Crystal & Case & Method & Remark & Quadrupole coupling C_Q of ⁷¹Ga [MHz] & Field-gradient asymmetry η \\
\hline
amorphous In-Ga-O with In:Ga = 1:5 & Ga atom (neighbours O at 1.83, 1.84, 1.88 and 1.91 Å; nearest metal Ga at 2.83 Å; 2.77 Å from the defect) at interstitial H (charge +1; as a hydroxyl; nearest metals Ga at 2.4 Å, Ga at 2.5 Å, In at 2.5 Å, Ga at 2.8 Å and Ga at 2.9 Å) & HSE06 on r²SCAN geometries & such values missed their lab check; a learned potential made the glass; the sign means little, as η is near 1 & 21.8 & 0.92 \\